DFT results

| compound | space group | system | functional | result |
|---|---|---|---|---|
| AsCl4Rb | No. 14 | - | r²SCAN+rVV10 | calculated energy gap 3.73 eV |
| Si2Te | No. 2 | - | r²SCAN+U+rVV10 | elastic shear modulus 23 GPa; Young's modulus of elasticity 55 GPa |
| 14H-SiC | P3m1 | interstitial Na | the study of a defect (r²SCAN, against HSE06's band edges) | defect formation energy (DFE) with EF at the center of the band gap, under defect-favoring growth conditions 5.17 eV |
| Ag2GeS3 | No. 36 | chromium replacing germanium | the study of a defect (r²SCAN, against HSE06's band edges) | defect formation energy (DFE) with EF at the center of the band gap, under defect-favoring growth conditions 0.95 eV; ΔHf of the defect at EF = E_VBM + Eg/2 on its energetically preferred site, in its most favorable growth limit 0.95 eV |
| intermetallic Ba3Pd2Zn | No. 62 | - | r2SCAN | elastic shear modulus 10 GPa; Young's modulus of elasticity 27 GPa |
| CaZr2Ir2 | I4/mmm | (101) surface | r2SCAN | surface formation energy 1.52 J/m^2 |
| sodium erbium scandium bromide Na24Er7ScBr48 | No. 2 | - | r²SCAN+rVV10 | V/N 28.2 Å³/atom |
| intermetallic Pd8Cu2In | No. 12 | - | r2SCAN | formation energy from the elements -0.22 eV atom⁻¹ |
| samarium palladium selenide SmPd3Se4 | No. 223 | (211)-oriented surface | r2SCAN | r2SCAN-calculated energy of nondissociative adsorption of CH4 -0.28 eV |
| Ti3AlC4 | Pm-3m | interstitial Cu | r2SCAN | binding energy Eb of one inserted Cu atom -3.27 eV; excess volume of the cell with one added Cu atom over the pristine cell 16.1 Å3; net spin moment change of the simulation cell after inserting one copper atom 0.00 μ_B |
| monoclinic tantalum ditelluride | No. 12 | orbitals: Ta Te | r²SCAN+D4 | Ta s-orbital weight at EF in the free-standing layer 1 %; Ta-d fraction of N(EF) for the isolated layer 61 %; Te s-orbital weight at EF in the free-standing layer 0.00 %; relative Te p orbital weight at the Fermi energy of a free-standing single layer 36 % |
| yttrium rhodium silicide Y16RhSi31 | No. 42 | - | r2SCAN | calculated energy gap 0.00 eV |
| yttrium iridium boride Y2Ir5B4 | No. 69 | (010)-oriented surface | r2SCAN | surface formation energy 2.03 J/m^2 |
| zinc beryllium oxide ZnBeO2 | No. 122 | neutral zinc-site vacancy, Zn-rich | r2SCAN | formation enthalpy 6.04 eV |
| VSbO4 (vanadium antimonate) | No. 52 | (001)-oriented surface | r2SCAN | ionization potential 6.96 eV |
| SrCa2Sb2 | P-3m1 | - | HSEsol | magnetization M 0.00 μB per atom |